Compound & Symmetry & Case & Theory & Energy of formation [eV] \\
\hline
MgTa$_{4}$Rh$_{5}$ & P4/mmm, no. 123 & neutral Rh antisite on the Mg site (Rh$_\text{Mg}$), 40-site supercell, all Δμ = 0 relative to the elemental phases & PBEsol & 1.4 \\
Sc$_{2}$Pt$_{4}$AlSi$_{3}$ & P$\bar{4}$m2, no. 115 & neutral Sc antisite on the Pt site (Sc$_\text{Pt}$) (site 3 of 3), 40-site supercell, all Δμ = 0 relative to the elemental phases & r2SCAN & 3.8 \\